| compound | space group | system | theory | remark | result |
|---|---|---|---|---|---|
| clean monoclinic HfO2(-111) surface | - | recoil ejection of Hf from the surface, kick along the outward normal to the Hf atom, which has 6 Hf-O bonds to the surface and lies 0.91 Å below the highest atom, 1.31 nm² cell at 0 K, one trajectory after a recoil of 17.38 eV, the departing fragment being the kicked atoms with any ligands that hung on them, less any that have broken away | r2SCAN molecular dynamics | - | height gained by the departing fragment at t = 143.48 fs 3.53 Å; height gained by the departing fragment at t = 187.42 fs 4.00 Å; height gained by the departing fragment at t = 246.3 fs 4.51 Å |
| decomposition of surface-bound PtF4 to surface-bound PtF3 and fluorine adatom on Pt(111) | - | - | r2SCAN+rVV10//rev-vdW-DF2 | the same calculation in rev-vdW-DF2 missed its lab check | activation energy from the adsorbed reactant 0.65 eV |
| amorphous silicon nitride with excess silicon and 13 at.% incorporated H (SiN:H, simulated as Si52N56H16) | - | one H2 molecule | rev-vdW-DF2 on r2SCAN+rVV10 geometries | not checked against measurements; the glass is a bond-switching model; in some cells what the saddle joins is unconfirmed, or a lower path may be missing, or the top is approximate, as no saddle converged | median permeation barrier over 5 cells (highest point on the lowest-barrier path through the glass, relative to the free gas) 1.56 eV; diffusion energy barrier ΔE_diff (top of the easiest pathway through the glass, with the lowest-energy site as zero), median value for 5 cells 1.53 eV |
| hydroxylated α-Al2O3(0001) slab carrying 15.3 bridging OH groups per square nanometer of surface | - | C atom (in a molecule with no bond to the surface; bonded to 3 C) of intact adsorbed benzaldehyde, adsorbed at a surface density of 0.73 × 10¹⁴ per cm² | PBEsol ΔSCF on r2SCAN+rVV10 geometries | not checked against measurements; less sure, as electrons probably drifted into a level that the hole pulls down | core-level C 1s binding-energy shift (relative to C bonded to 3 C in gaseous benzaldehyde) -1.12 eV |
| reaction H2* → 2 H* on Al/Sc-terminated Al3Sc(111) precovered with 16.4 Al per nm² | - | slab cell with a surface area of 1.16 nm² | harmonic transition-state theory on rev-vdW-DF2 | this method missed its lab check on clean surfaces' barriers; the surface itself rearranges | lg(k_rev/s⁻¹) at 300 °C, site-normalised, unit coverages 0.4 |
| XeF2 on the unhydroxylated clean wz-ZnO(10-10) surface | - | associative (non-dissociative) adsorption at 0.75 nm⁻² | rev-vdW-DF2//r2SCAN+rVV10 | not checked against measurements; at best metastable, as a reacted form is lower in r2SCAN+rVV10 | adsorption energy, defined as E(adsorbate/surface) − E(surface) − E(free adsorbate) -0.70 eV |
| gas-phase ligand exchange Rh(C2H4)2(acac) + GeH4 → RhH(C2H4)2 + GeH3OC(CH3)(CHC(CH3)(O)) | - | acac: acetylacetonate | ωB97X-D3(BJ) | - | singlet TS entropy with respect to the isolated reactants (step 1 of 2, 298 K, 1 bar) -147.9 J/(mol K); ΔZPVE (TS minus isolated reactants, singlet PES, step 1 of 2) 5.9 kJ mol⁻¹ |
| zirconium mononitride | Fm-3m | constant hydrostatic P = 8 GPa, tension ∥ [111], other σij relaxed, σ and ε referenced to the state under P alone | DFT-r2SCAN | past the first instability in r2SCAN | transverse strain perpendicular to the loading direction and to [1-10] at 37.5% tensile strain -5.1 %; transverse strain perpendicular to the loading direction and to [1-10] at 40% tensile strain -5.2 %; transverse strain perpendicular to the loading direction and to [1-10] at 42.5% tensile strain -5.5 %; transverse strain perpendicular to the loading direction and to [1-10] at 45% tensile strain -5.7 %; transverse strain perpendicular to the loading direction and to [1-10] at 47.5% tensile strain -6.2 % |
| clean β-Si3N4(0001) slab | - | O atom (bonded to N, and to Si of the surface) of intact adsorbed N2O, adsorbed at a surface density of 0.67 × 10¹⁴ per cm² | r2SCAN on r2SCAN+rVV10 geometries | the surface is metastable, as it has a lower form | ground-state partial charge on O from Bader analysis -0.91 e |
| aqueous cleavage of the Ge-Si bond of Ge(OH)2-Si on an edge of a ten-atom cage cut from silicon and capped with H, as on a (100) face, with Si elsewhere (a cluster model of SiGe) by HF | - | associative pathway, 3 additional explicit waters, etchant concentration 1 mol/L | LC-ωPBE-D3(BJ)/SMD//B3LYP-D4 | this method missed its lab check | Gibbs energy change ΔG for forming the prereaction complex from the separated reactants at 25 °C 13.0 kJ mol⁻¹; Gibbs free energy of the first transition state (Ge-F bond formation) relative to the separated reactants at 25 °C 63.6 kJ mol⁻¹; Gibbs free energy of the first intermediate (adduct) relative to the separated reactants at 25 °C 59.9 kJ mol⁻¹; ΔG(IM2) relative to isolated reactants (bond cleaved, new group on central atom, T = 25 °C) 142.5 kJ mol⁻¹; ΔG(TS3, 2 H transfers) vs. separated reactants at 25 °C 140.4 kJ mol⁻¹; Gibbs free energy of the product complex relative to the separated reactants at 25 °C 9.8 kJ mol⁻¹ |
| disilicon dinitride oxide | Cmc2_1 | Mn atom occupying a Si lattice site (Mn_Si), N↑ − N↓ equivalent to 2 μB at q = +1 and 3 μB at q = 0 | HISS | - | offset ΔQ of the potential energy curve minima for charge states +1 and 0 1.71 amu^½ Å; maximum atomic displacement between charge states +1 and 0 0.27 Å |
| vacancy of Sn beside an adatom of H in free-standing monolayer 1T-SnS2 | - | - | r2SCAN+rVV10 | such values missed their lab check | donor level (+1/0) above Ev 1.35 eV; donor level (+1/0) below Ec 0.60 eV; defect level ε(+1/0) with respect to the vacuum level -5.76 eV; acceptor level (0/-1) above Ev 1.40 eV; acceptor level (0/-1) below Ec 0.56 eV; defect level ε(0/-1) with respect to the vacuum level -5.72 eV |
| tungsten carbide | P-6m2 | B bound to the W vacancy | RPBE on rescaled r2SCAN geometries | not checked against measurements | log10 of the vacancy concentration per host atom required to trap 50% of the B at 100 °C -25.0; log10 of the vacancy concentration per host atom required to trap 50% of the B at 400 °C -14.5; log10 of the vacancy concentration per host atom required to trap 50% of the B at 800 °C -9.6 |
| amorphous In-Ga-Zn oxide (In:Ga:Zn = 2:1:2) | - | nearest metal to an H on metal at interstitial H (charge -1) | r2SCAN ΔSCF | not checked against measurements; a learned potential made the glass; some sites aren't minima in HSE06; some sites include a lasting rearrangement of the glass; most sites probably have a lower form | In 3d XPS BE shift variability between sites where the probed atom is In (1 SD, n = 7) 0.19 eV |
| perovskite KTaO3 | - | (111) film at 0% biaxial strain, space group Pm-3m, pseudocubic axes a ≤ b ≤ c, single domain at 0 K and fixed strain | r2SCAN+rVV10 with PBEsol's Born charges and ε∞ | this method missed its lab check; the soft mode is very sensitive to the pseudopotentials | orientationally averaged static dielectric constant 222; static k value in the film thickness direction 221; static dielectric constant ε0 in the a direction 222; static relative permittivity along the b axis 222; c-axis static dielectric constant 222 |
| amorphous In2O3 with one added Ti atom | - | charge: +4, configurational average over supercells | DFT-r2SCAN | a learned potential made the glass | Bader charge of Ti in the initial-state minimum before the hop 2.29 e; N↑ − N↓ in the initial state of migration 0.0 Bohr magnetons; shortest interatomic distance to Ti in the initial state of migration 1.81 Å; strain energy of the glass in the initial state of migration 6.72 eV |